Simulation summary

* Bi$_{2}$Sb$_{2}$Te$_{5}$Se, nanosheet: GGA-PBE (remark: doubtful) CBM depth below vacuum 4.63 eV
* Pt$_{3}$TeS$_{3}$Se$_{2}$ (Cm): GGA-PBE (remark: doubtful) D(E) averaged from about 0.4 eV below to about 0.4 eV above E$_{F}$ 0.223 states/eV per atom